Simulation summary

We ran HSE06 on the complex formed by a B atom occupying an Al lattice site and an Al monovacancy in wurtzite aluminium nitride (charge -2, spin 1/2, about C1 symmetry, nucleus: Al with 4 N at 1.87 to 1.95 Å, 1.95 Å from the atom with the most spin) (remark: the isotropic part lacks core polarization) and found that its isotropic ²⁷Al hyperfine coupling a is -25.8 MHz and its axial ²⁷Al hyperfine coupling b (A∥ = a + 2b) is 0.91 MHz.
We ran r²SCAN on HSE06 geometries on a Fe interstitial in sapphire (aluminium oxide) (charge +1, spin 3/2, about Ci symmetry, nucleus: Al with 6 O at 1.84 to 1.98 Å, 3.68 Å from the atom with the most spin, mean of 2 alike) (remark: the isotropic part lacks core polarization) and found that its isotropic ²⁷Al hyperfine coupling a is 3.13 MHz and its axial ²⁷Al hyperfine coupling b (A∥ = a + 2b) is 0.53 MHz.